First-principles data

When the recoil ejection of H from the surface of (001) surface of aminated monoclinic HfO2 with bridge-bonded NH2 (3.8 nm⁻²) and bridge-bonded OH (3.8 nm⁻²) (outward normal impulse on an outermost hydrogen atom bound to 1 surface nitrogen atom, 1.06 nm² simulation cell at 0 K) is calculated with r²SCAN+rVV10 on r²SCAN geometries (remark: not checked against measurements), the rigid dissociation energy for loss of neutral H (no atoms relaxed) is 5.11 eV.